1. (0001)-oriented β-Si₃N₄ with 6.0 NH₂ and 6.0 NH surface species per nm², band of the rock of CH3 bonded to N (the higher in wavenumber of 2 such; 3 modes per cell) at the reacting site after the step N-H* + Hf(NMe2)4 → N-Hf(NMe2)3* + HNMe2, 1.5 nm² cell: r2SCAN+rVV10 (remark: such values missed their lab check in r2SCAN+rVV10; the product may have lower forms) harmonic freq. (intensity-weighted avg.) 1259 cm-1
2. Si(100)-(2×1), with one H on each dimer atom, band of the wag of BH2 bonded to B (mixed with the wag of H bonded to two B; torsion of BH2 bonded to B; one mode per cell) at the reacting site after the step Si-H* + B2H6 → Si-B2H5* + H2, 1.2 nm² cell: rev-vdW-DF2 (remark: the product may have lower forms) harmonic wavenumber 898 cm-1
3. (101)-oriented alpha-cristobalite SiO₂ with 4.9 Q3 Si-OH surface sites per nm², band of the Si-O stretch of OH bonded to Si (the higher in wavenumber of 2 such; one mode per cell) at the reacting site after the step O-H* + Hf(MeCp)2Me(OMe) → O-Hf(MeCp)Me(OMe)* + MeCpH, 1.6 nm² cell: r2SCAN+rVV10 (remark: such values missed their lab check in r2SCAN+rVV10; the product may have lower forms) harmonic wavenumber 963 cm-1, harmonic freq. (deuterated, H → D) 962 cm-1
4. bare Ru(0001), band of the Si-H stretch of SiH bonded to three Ru (one mode per cell) at the reacting site after the step SiH3(NiPr2) → SiH3* + NiPr2*, 1.0 nm² cell: rev-vdW-DF2 (remark: such values missed their lab check in r2SCAN+rVV10; the product may have lower forms) harmonic wavenumber 2105 cm-1
5. HfO2 (Pca21), C on O's site next to Si on Hf's site, charge +4, at a 4-fold site of O, C1 symmetry, local vibrational mode: the highest of 5, mainly a stretch of O-C: PBEsol at r2SCAN's lattice (remark: its lab check passed, but had no case like this) harmonic wavenumber 1425 cm-1
6. 4H-SiC, Si-Mg pair (SiC–MgSi), 4H polytype, charge -1, C3v symmetry, local vibrational mode: the 3rd highest of 4, 2-fold degenerate, in a phonon gap: r2SCAN meta-GGA (remark: its lab check passed, but had no case like this) harmonic wavenumber 682 cm-1, harmonic frequency with ²⁶Mg replacing ²⁴Mg at the defect's Mg site 679 cm-1
7. pristine Mo(110), band of the up-and-down vibration of H bonded to three Mo (mixed with the in-plane vibration of H bonded to three Mo; one mode per cell) at the reacting site before the step C5H5* + H* → CpH (earlier: CpH dissociates at a bond to H), 1.1 nm² cell: GGA-PBEsol (remark: such values missed their lab check in r2SCAN+rVV10) harmonic wavenumber 1150 cm-1
8. adsorbate-free (1̄11) face of monoclinic-phase ZrO₂, band of the symmetric Si-C stretch of CH3 bonded to Si (one mode per cell) at the reacting site after the step SiMe3(NMe2) → SiMe3* + NMe2*, 1.3 nm² cell: rev-vdW-DF2 (remark: such values missed their lab check in r2SCAN+rVV10; the product may have lower forms) harmonic wavenumber 603 cm-1